DFT results

formula & space group & case & functional & remark & Ti–N nearest-neighbour bond length for charge +2 [Å] & Ti–N nearest-neighbour bond length for charge +1 [Å] \\
\hline
monoclinic Al7 B1 N8 & No. 8 & Ti_i center, an ordered alloy & HSE & the guest may have taken a host atom's site & 1.94 & 2.06 \\